DFT results

DFT-r2SCAN predicts that Ca3Ni3Ga [Cmcm] has a main component Vzz of the EFG tensor at Ga of 9.43 ×10²¹ V/m², a ηQ(Ga) of 0.56, an absolute value of the nuclear quadrupole coupling constant of gallium of 39.0 MHz and a highest pure quadrupole resonance frequency of gallium of 20.5 MHz.